DFT results

- La2Mg3Pd2 (C2/m): r²SCAN L* (CIELAB colour) 83, a* coordinate in CIELAB color space -2, b* 8, C* value in CIELAB color space 8
- Zr6FeCo5 (Cmmm): r²SCAN local magnetic moment on Fe 1.53 Bohr magnetons